Calculated properties

Calculations on C-site P impurity at the basal 30° Shockley partial dislocation with Si core in SiC (P63mc) (4H polytype, Burgers vector 1/3⟨1-100⟩, line along ⟨11-20⟩, glide plane (0001), core structure: glide set, with its core atoms paired along the line, one defect per 12.3 Å of line) with r²SCAN (remark: this method missed its lab check in Si) yield a dislocation binding energy for a Fermi level 0.44 eV above the valence band maximum, positive if attractive of 0.99 eV and a dislocation binding energy for a Fermi level 2.44 eV above the valence band maximum, positive if attractive of 0.99 eV.